[PBE0-D3(BJ)//ωB97X-D3(BJ)] gas-phase dissociative ionization e⁻ + InMe2(SH) → InMe2 + SH⁺ + 2 e⁻ (remark: not checked against measurements): thermochemical threshold at 0 K = 13.72 eV
[r2SCAN with spin–orbit coupling] Ca3Rh8B6 (Fmmm), r2SCAN structure, axes a < b < c: ⟨vF⟩ = 4.75 ×10⁵ m/s
[r2SCAN+rVV10] HfCl4 on clean β-Si3N4(0001), molecular adsorbate, areal density 0.67 nm⁻² (remark: partly dissociated, with a bond stretched by over 18%; the surface is metastable, as it has a lower form): net atoms-in-molecules (Bader) charge on the adsorbate = -0.41 e, vacuum level shift upon adsorption = 0.17 eV
[rev-vdW-DF2] CH2CHCHCH2* on Ru(0001), supercell area of 1.02 nm²: mean adsorption energy per adsorbate at 1.0 per nm² (negative values mean binding) = -2.50 eV, mean adsorption energy per adsorbate at 2.0 per nm² (negative values mean binding) = -2.39 eV, mean adsorption energy per adsorbate at 2.9 per nm² (negative values mean binding) = -2.30 eV, mean adsorption energy per adsorbate at 3.9 per nm² (negative values mean binding) = -1.87 eV
[CCSD(T)//ωB97X-D3(BJ)] electron-induced dipolar dissociation of gaseous RuCl3(OH) into RuCl3⁺ and OH⁻ (remark: not checked against measurements; some of this molecule's thresholds have a large triples correction): thermochemical threshold at 0 K = 10.39 eV
[r2SCAN+rVV10] Mo (110), bare, reaction Hf(NMe2)4 → C8H23HfN4* + H* (by C-H scission; Hf(NMe2)4 = tetrakis(dimethylamido)hafnium) at a full inhibitor layer of ethanol (bound by EtOH → C2H5O* + ½ H2; 5.9 per nm²), surface cell area 1.54 nm² (remark: an unconfirmed saddle): Bader net atomic charge of the reacting Mo at the saddle point = 0.29 e, Bader net atomic charge of the reacting C at the saddle point = 0.21 e, Bader net atomic charge of the reacting H at the saddle point = -0.21 e
[ωB97M-V/C-PCM//B3LYP-D4] aqueous-phase attack of the HF2⁻ ion that cleaves the Si–N bond of Si(NH2)2F-NHSiH3 (a cluster representing silicon nitride), 4 additional H2O treated explicitly, etchant at 1 mol dm⁻³, associative route as a second alternative to the lowest found (remark: this method missed its lab check; ωB97M-V's Si-N barriers are far below those from measured etch rates): ΔG‡ at 25 °C (maximum rise in G from the reactants or any prior minimum) = 54.6 kJ mol⁻¹
[r2SCAN+rVV10] substrate-free ZrO2 film 6 cation layers thick, cut parallel to the (-111) plane of the monoclinic P21/c crystal, La-doped at the slab center, 2 La on Zr sites and 1 oxygen vacancy per 44 Å², unpassivated (remark: not checked against measurements): mean CN_eff(La) = 6.6, mean lanthanum bond length ⟨d⟩ = 2.409 Å, average Bader charge of La = 2.13 e, d_min(La–La) = 3.65 Å, minimum distance between La and the oxygen vacancy = 1.65 Å, average bond vector change in regions remote from the dopants = 0.07 Å